Computed values

Zn2SnS4 in I-42m / DD-RSH-CAM with spin-orbit coupling / theoretical excess of the least direct gap over the band gap by DD-RSH-CAM 0.00 eV
BeIn₂S₄ in I-42m / DD-RSH-CAM with spin-orbit coupling / theoretical excess of the least direct gap over the band gap by DD-RSH-CAM 0.00 eV